First-principles data

1. monoclinic hafnium oxide, In substituting for Hf, charge -1, atom: Hf with 7 O at 1.99 to 2.27 Å, 3.9 Å from the defect: HSE06 ΔSCF on r²SCAN geometries (remark: such values missed their lab check, which had only other elements; the frozen core may make Hf's shifts 10 to 20% too large) Hf 4f core-level shift relative to the perfect crystal -0.31 eV
2. HfZrO₄ (HZO) in Pc, #7, defect pair of Ga substituting for Hf and an O monovacancy, polar orthorhombic phase, Hf and Zr in alternate (001) planes, charge +1, on the O site with 2 Hf at 2.04 to 2.14 Å and 1 Zr at 2.17 Å, atom: Hf with 6 O at 2.05 to 2.17 Å, 2.3 Å from the defect: r²SCAN ΔSCF (remark: such values missed their lab check, which had only other elements; the frozen core may make Hf's shifts 10 to 20% too large) Hf 4f core-level shift relative to the perfect crystal 0.35 eV, initial-state Hf 4f binding-energy shift with respect to the pristine crystal 0.37 eV, final-state relaxation contribution to the Hf 4f BE shift from the perfect-lattice value -0.02 eV